Q: What does LDA give for tetragonal Al5Co2Ta [#139] (at 3 GPa)?
A: The density of states N(E) averaged over approximately EF ± 0.2 eV is 0.207 states/eV per atom.

Q: What does PBEsol+U give for Lu3Co2Zn [P4/mmm]?
A: The density of states N(E) averaged over approximately EF ± 0.2 eV is 0.572 states/eV per atom, the DOS spin polarization near EF is 9.19 % and the max. atomic spin moment ms is 0.471 μ_B.

Q: What does r2SCAN give for tetragonal Cr7Mo [#139] (at 6 GPa)?
A: The density of states N(E) averaged over approximately EF ± 0.2 eV is 0.608 states/eV per atom, the arithmetic mean of the Voigt and Reuss shear moduli is 137.7 GPa, the Young's modulus (Voigt–Reuss–Hill average) is 358.0 GPa, the C11 is 467.8 GPa, the C12 is 250.3 GPa and the C13 is 173.0 GPa.

Q: What does rSCAN give for trigonal BaGeIrO6 [#149] (+1% biaxial strain in the (0001) plane)?
A: The density of states N(E) averaged over approximately EF ± 0.2 eV is 0.888 states/eV per atom and the max. atomic spin moment ms is 0.000 μ_B.

Q: What does r2SCAN give for rhombohedral Fe3Ni5 [#166] (-0.8% biaxial strain in the (0001) plane)?
A: The density of states N(E) averaged over approximately EF ± 0.2 eV is 0.795 states/eV per atom, the DOS spin polarization near EF is -65.11 %, the max. atomic spin moment ms is 2.900 μ_B, the strain-induced change in total energy is 1.803 meV/atom and the mean in-plane normal stress in the tension-positive convention is -3.409 GPa.

Task: estimate the HSE12 result for hexagonal Ge2NbZr [#187] (at 5 GPa).
Answer: density of states N(E) averaged over approximately EF ± 0.2 eV 0.345 states/eV per atom and mean magnitude of the group velocity on the Fermi surface 7.597 10⁵ m/s

Task: estimate the r2SCAN result for hexagonal CSbV2 [#194] (+4.5% biaxial strain in the (0001) plane, other dimensions held).
Answer: density of states N(E) averaged over approximately EF ± 0.2 eV 0.900 states/eV per atom, strain-induced change in total energy 61.51 meV/atom and mean in-plane normal stress in the tension-positive convention 14.66 GPa

Task: estimate the HSE06+D3(BJ) result for monoclinic S2Se2SnTi [#8] (-0.8% uniaxial strain along [010]).
Answer: density of states N(E) averaged over approximately EF ± 0.2 eV 0.091 states/eV per atom, strain-induced change in total energy 0.592 meV/atom and uniaxial stress σ (positive in tension) -0.923 GPa